Simulation summary

Trimethylgallium adsorbed on a full inhibitor layer of aniline (bound by aniline → C6H6N* + ½ H2; 4.5 per nm²) on clean TiN(100) surface (1.78 nm² cell) was studied in transition-state theory on rev-vdW-DF2//r²SCAN+rVV10 (remark: not checked against measurements; with estimated vibrations), where its lg(k_des/s⁻¹), molecular desorption, T = 150 °C equals 12.9.
Tricarbonyl(1,3-cyclohexadiene)ruthenium adsorbed on a full inhibitor layer of butanethiol (bound by BuSH → C4H9S* + ½ H2; 6.1 per nm²), less one molecule per cell, on clean (111) surface of copper (1.48 nm² cell) was studied in transition-state theory on optB88-vdW//r²SCAN+rVV10 (remark: not checked against measurements; with estimated vibrations), where its lg(k_des/s⁻¹), molecular desorption, T = 150 °C equals 9.9, its lg(k_des/s⁻¹), molecular desorption, T = 250 °C equals 11.4 and its lg(k_des/s⁻¹), molecular desorption, T = 350 °C equals 12.5.
Bis(ethylcyclopentadienyl)ruthenium adsorbed on a full inhibitor layer of (dimethylamino)trimethylsilane (bound by SiMe3(NMe2) + H* → SiC3H9* + C2H7N; 2.8 per nm²) on (0001)-oriented wurtzite ZnO with a hydroxyl-terminated surface carrying 5.6 bridged OH groups/nm² (1.44 nm² cell) was studied in transition-state theory on optB88-vdW//r²SCAN+rVV10 (remark: not checked against measurements; the polar slab has an unscreened field; with estimated vibrations), where its lg(k_des/s⁻¹), molecular desorption, T = 150 °C equals 11.6 and its lg(k_des/s⁻¹), molecular desorption, T = 250 °C equals 12.9.
Within transition-state theory on r²SCAN+rVV10, H2 adsorbed on β-Si3N4(0001) with 6.0 OH and 6.0 NH per nm², carrying the product of O-H* + Mo(NtBu)2(NMe2)2 → O-Mo(NtBu)2(NMe2)* + HNMe2 (1.50 nm² cell) (remark: not checked against measurements; the precursor's own reaction is doubtful; the slab has a lower form) is found to have a lg(k_des/s⁻¹), molecular desorption, T = 350 °C of 13.1 and a lg(k_des/s⁻¹), molecular desorption, T = 450 °C of 13.0.